Simulation summary

We ran rev-vdW-DF2 on the reaction Ru(Me-amd)2(CO)2* → Ru(Me-amd)2(CO)* + CO* on Ru(10-15) (Me-amd: N,N'-dimethylacetamidinate) (remark: DFT didn't follow the whole path) and found that its breaking Ru-C bond distance at the TS is 3.23 angstrom, its transition-state imaginary-mode wavenumber with immobile slab atoms, sign dropped is 101 1/cm, its net atomic Bader charges summed over the adsorbate in the transition state is -1.13 e and its zero-point energy contribution to the forward activation barrier is -0.02 eV.